Calculated properties

formula & symmetry & case & functional & result & observed \\
\hline
orthorhombic Ba5SeTe4 & Immm, No. 71 & temp. 300 K & r²SCAN+rVV10 & lattice thermal conductivity 4.5 W/(m K); isotopically pure lattice thermal conductivity 4.5 W/(m K); lattice thermal conductivity in 100 nm grains 3.2 W/(m K); lattice thermal diffusivity 4.6 mm²/s; isochoric heat capacity 0.98 MJ/(m³ K); heat capacity weighted anharmonic linewidth percent of frequency 1.2 & - \\
rhombohedral Ba3O6Te & R-3, No. 148 & temp. 600 K & r2SCAN & lattice thermal conductivity (a) 1.6 W/(m K); lattice thermal conductivity (b) 1.6 W/(m K); lattice thermal conductivity (c) 1.4 W/(m K) & - \\
trigonal B2Be2CaFKO6 & P-31c, No. 163 & temp. 600 K & r2SCAN & lattice thermal conductivity (a) 3.2 W/(m K); lattice thermal conductivity (b) 3.2 W/(m K); lattice thermal conductivity (c) 1.9 W/(m K) & - \\
monoclinic FeSe4V2 & Cm, No. 8 & temp. 300 K & r2SCAN & lattice thermal conductivity (a) 2.4 W/(m K); lattice thermal conductivity (b) 3.5 W/(m K); lattice thermal conductivity (c) 2.3 W/(m K) & - \\
tetragonal CaLa2Se4 & I-42d, No. 122 & temp. 300 K & r²SCAN+rVV10 & lattice thermal conductivity (a) 1.5 W/(m K); lattice thermal conductivity (b) 1.5 W/(m K); lattice thermal conductivity (c) 1.5 W/(m K) & - \\
triclinic B2In2MgO6 & P-1, No. 2 & temp. 600 K & r2SCAN & lattice thermal conductivity 2.1 W/(m K); isotopically pure lattice thermal conductivity 2.1 W/(m K); lattice thermal conductivity in 100 nm grains 1.9 W/(m K); lattice thermal diffusivity 0.70 mm²/s; isochoric heat capacity 3.01 MJ/(m³ K); heat capacity weighted anharmonic linewidth percent of frequency 5.5 & - \\
2H-MoS2 & - & temp. 300 K & r²SCAN+rVV10 & lattice thermal conductivity 68 W/(m K); isotopically pure lattice thermal conductivity 82 W/(m K); lattice thermal conductivity in 100 nm grains 27 W/(m K); lattice thermal diffusivity 36 mm²/s; isochoric heat capacity 1.92 MJ/(m³ K); heat capacity weighted anharmonic linewidth percent of frequency 0.19 & thermal conductivity = 52 W/(m K) (298 K, few-layer) \\
Ca2LaAgF8 & I4/mmm & at 300 K & r2SCAN & lattice thermal conductivity 2.8 W/(m K); isotopically pure lattice thermal conductivity 2.9 W/(m K); lattice thermal conductivity in 100 nm grains 2.2 W/(m K); lattice thermal diffusivity 1.1 mm²/s; isochoric heat capacity 2.54 MJ/(m³ K); heat capacity weighted anharmonic linewidth percent of frequency 5.0 & - \\
triclinic Se4VY & P-1, No. 2 & temp. 300 K & r²SCAN+rVV10 & lattice thermal conductivity (a) 2.2 W/(m K); lattice thermal conductivity (b) 1.7 W/(m K); lattice thermal conductivity (c) 0.74 W/(m K) & - \\
orthorhombic Bi2NbRh2Y & Pmn21, No. 31 & temp. 300 K & r2SCAN & lattice thermal conductivity 5.9 W/(m K); isotopically pure lattice thermal conductivity 5.9 W/(m K); lattice thermal conductivity in 100 nm grains 3.4 W/(m K); lattice thermal diffusivity 3.3 mm²/s; isochoric heat capacity 1.78 MJ/(m³ K); heat capacity weighted anharmonic linewidth percent of frequency 0.70 & - \\
monoclinic Cl6CuOs & C2/m, No. 12 & temp. 300 K & r²SCAN+rVV10 & lattice thermal conductivity 2.7 W/(m K); isotopically pure lattice thermal conductivity 2.7 W/(m K); lattice thermal conductivity in 100 nm grains 2.0 W/(m K); lattice thermal diffusivity 1.6 mm²/s; isochoric heat capacity 1.68 MJ/(m³ K); heat capacity weighted anharmonic linewidth percent of frequency 2.7 & - \\
rhombohedral AlB2InO6 & R-3, No. 148 & temp. 600 K & r2SCAN & lattice thermal conductivity (a) 9.4 W/(m K); lattice thermal conductivity (b) 9.4 W/(m K); lattice thermal conductivity (c) 7.5 W/(m K) & - \\
rhombohedral BiSe3Si & R-3, No. 148 & temp. 300 K & r²SCAN+rVV10 & lattice thermal conductivity (a) 3.5 W/(m K); lattice thermal conductivity (b) 3.5 W/(m K); lattice thermal conductivity (c) 0.93 W/(m K) & - \\
BaW2TeO9 & P21 & at 300 K & r2SCAN & lattice thermal conductivity (a) 1.2 W/(m K); lattice thermal conductivity (b) 1.4 W/(m K); lattice thermal conductivity (c) 0.99 W/(m K) & - \\
tetragonal As4BeCdGe2 & I-4, No. 82 & temp. 300 K & r2SCAN & lattice thermal conductivity (a) 15 W/(m K); lattice thermal conductivity (b) 15 W/(m K); lattice thermal conductivity (c) 12 W/(m K) & - \\
BaSiTeO6 & P-31c & at 300 K & r2SCAN & lattice thermal conductivity 8.6 W/(m K); isotopically pure lattice thermal conductivity 8.7 W/(m K); lattice thermal conductivity in 100 nm grains 6.0 W/(m K); lattice thermal diffusivity 4.2 mm²/s; isochoric heat capacity 2.07 MJ/(m³ K); heat capacity weighted anharmonic linewidth percent of frequency 1.0 & - \\